Computed values

gaseous ZnCl(OSiH3), name: chloro(siloxo)zinc; ωB97X-D3(BJ); Zn–Cl distance 2.079 Å; Zn–O distance 1.756 Å; θ(Cl–Zn–O) 178 degrees
gaseous ZnCl2(OMe2), name: dichloro(dimethyl ether)zinc; ωB97X-D3(BJ); Zn–Cl distance (center to ligand) 2.135 Å; Zn–O distance 2.083 Å; angle Cl-Zn-Cl 150 degrees; θ(Cl–Zn–O) 105 degrees